WC predicts that CdSiSb2 (space group P4/mmm, tetragonal) has a mean density of states in a window of roughly ±0.2 eV centred on EF of 0.473 states/eV per atom.
PBEsol gives Mg3Cd (space group Pm-3m) (on the lattice of Mg3Tm) a mean density of states in a window of roughly ±0.2 eV centred on EF of 0.495 states/eV per atom, a Fermi-surface average of vF of 10.51 10⁵ m/s, a shear modulus (VRH average) of 8.94 GPa, an E_VRH of 23.05 GPa, an elastic constant C11 of 28.97 GPa and an elastic constant C12 of 12.87 GPa.
PBE gives ordered PbSi0.5Ge1.5 (space group P3m1, trigonal) (cell parameters taken from Sn2SiGe3) a mean density of states in a window of roughly ±0.2 eV centred on EF of 0.124 states/eV per atom.
LDA gives Zn3GeTe (space group Pmmm, orthorhombic) a mean density of states in a window of roughly ±0.2 eV centred on EF of 0.320 states/eV per atom.
PBE gives CoMnB8 (space group P2/m, monoclinic) a mean density of states in a window of roughly ±0.2 eV centred on EF of 0.352 states/eV per atom, a spin polarization near EF of -3.97 % and a largest local magnetic moment (spin contribution) of 0.602 μB.
PBEsol predicts that Zn2Au (space group I4/mmm, tetragonal) (+1.5% [110] uniaxial strain) has a mean density of states in a window of roughly ±0.2 eV centred on EF of 0.264 states/eV per atom, a Fermi-surface average of vF of 11.93 10⁵ m/s and a tension-positive uniaxial stress of 1.545 GPa.
PBE predicts that Pt5Ca (space group P6/mmm, hexagonal) has a mean density of states in a window of roughly ±0.2 eV centred on EF of 0.612 states/eV per atom.
PBE+SOC gives ordered TiSi0.5Ge0.5 (space group C2/m, monoclinic) (under biaxial strain of +1.2% in the (001) plane) a mean density of states in a window of roughly ±0.2 eV centred on EF of 0.545 states/eV per atom.